{"formula": "Ti₄MoAl₃", "sg": "R3̄m", "xc": "PBE", "ρ_calc [g/cc]": 4.75, "decomposition energy (negative if stable) [meV/atom]": 40, "atomisation energy per atom [eV/atom]": 5.06, "D(EF) [per eV per atom]": 0.92}
{"formula": "MgV₆O₇", "sg": "R3m", "xc": "r2SCAN+U", "calculated direct band gap [eV]": 2.22}